First-principles data

r2SCAN meta-GGA gives CaHg3 [P63/mmc] a net magnetic moment μ of 0.00 μB/atom.